(11-20)-oriented rhombohedral AgLi2 surface [No. 160], 5.9 Å thick layer
functional: PBE
density of states within about 0.2 eV of the Fermi energy: 0.334 states/eV per atom

trigonal Al3NiPt [No. 156]
functional: r2SCAN+rVV10
density of states within about 0.2 eV of the Fermi energy: 0.193 states/eV per atom